Q: What does DFT-PBEsol give for NiCu3Al4 (space group P4/mmm)?
A: The lattice constant a is 2.935 Å and the length of lattice vector c is 11.67 Å.

Task: estimate the RPBE+D3 result for a (001) slab of β-beryllium oxide (9.4 Å slab) (remark: doubtful: it includes the strain energy of another functional's geometry).
Answer: surface formation energy 2.48 J/m2